DFT results

zinc silicon nitride [R3m, no. 160] (-1.5% equibiaxial strain in (10-10), other strain components zero) was studied in r2SCAN+D3(BJ), where its energy relative to the unstrained cell equals 7.534 meV/atom and its mean in-plane stress, positive in tension equals -7.759 GPa.